DFT results

DD-PBE0 on HSE06 geometries predicts that a nearest-neighbor Si_Hf–v_O pair in polar orthorhombic HfO2 (space group Pca21, orthorhombic) (-1 charge state, spin-1/2, at the O site with 3 Hf neighbors at an average distance of 2.10 Å, near-C1 symmetry) (remark: the electron may be partly the host's own) has a total spin population on the Hf atoms of 0.20 electrons, a total spin population on the O atoms of 0.31 electrons and a total spin population on the Si atoms of 0.49 electrons.